Computed values

r2SCAN+rVV10 run on unsupported 8-cation-layer (011) slab cleaved from ferroelectric o-ZrO2 (Pca21), polarized along c, with F⁻ adsorbates on the positive surface and fluorine substituted for oxygen on the negative, each at a coverage of 1 per 38 Å² (remark: not checked against measurements) finished: change from the bulk in the spacing between cation layers 1 and 2 (counted from the polarization's positive face) = -22.0 %, change from the bulk in the spacing between cation layers 2 and 3 (counted from the polarization's positive face) = 10.9 %, change from the bulk in the spacing between cation layers 3 and 4 (counted from the polarization's positive face) = -3.3 %, change from the bulk in the spacing between cation layers 4 and 5 (counted from the polarization's positive face) = 2.7 %, change from the bulk in the spacing between cation layers 5 and 6 (counted from the polarization's positive face) = -2.3 %, change from the bulk in the spacing between cation layers 6 and 7 (counted from the polarization's positive face) = 4.9 %
r2SCAN+rVV10 run on a free-standing (111) film of 2 cation layers cut from polar orthorhombic (Pca21) Hf0.5Zr0.5O2, polar axis c, Hf and Zr in alternate planes, with 1 × (OH⁻ added on the positive face and H⁺ added on the negative face) per 45 Å² cell (remark: not checked against measurements) finished: change from the bulk in the spacing between cation layers 1 and 2 (counted from the polarization's positive face) = 0.3 %
r2SCAN+rVV10 run on free-standing (101) slab of tetragonal (P42/nmc) HfO2 with 5 cation layers, indices w.r.t. 3.6×3.6×5.2 Å cell, 1×2 in-plane repeat, clean (remark: this method missed its lab check; it may have no barrier to the lower form; only metastable) finished: change from the bulk in the spacing between cation layers 1 and 2 (counted from the surface, mean of both faces) = -1.4 %, change from the bulk in the spacing between cation layers 2 and 3 (counted from the surface, mean of both faces) = -0.1 %